Crystal, System, Theory, Remark, Net Bader charge on the adsorbate [e], Work function change on adsorption [eV], Highest harmonic wavenumber of the adsorbate [cm-1]
CH3O adsorbed on Ru(0001) precovered with 1.3 dmpd per nm², "1.59 nm² cell, dmpd: 2,4-dimethylpentadienyl", rev-vdW-DF2, -, -0.50, -0.24, 2992
Co(tmeda) adsorbed on Al/Co-terminated CoAl(110) precovered with 5.5 AlCl per nm², "0.91 nm² cell, tmeda: tetramethylethylenediamine", rev-vdW-DF2, an adsorbed state may be short-lived, -0.56, -0.57, 3070